{"formula": "InVO4", "sg": "#63", "case": "Ni_In defect", "xc": "r²SCAN with HSE06 band edges", "PL FWHM (300 K, electron capture, initial charge 0) [eV]": 0.68}